Ba2In3GaO8 in P3, trigonal; HSE06; calculated electronic band gap: 3.2 eV
C6F8O4 in P-1, triclinic; MN12-SX; calculated electronic band gap: 4.4 eV
AgCu2GaS4 in Pmn2_1, orthorhombic; HSE06; calculated electronic band gap: 0.0 eV
rock-salt SnSb in Fm-3m; HSE06; calculated electronic band gap: 0.0 eV; vs experimental value: SnSb (phase not stated): band gap 0 eV (a metal, no gap)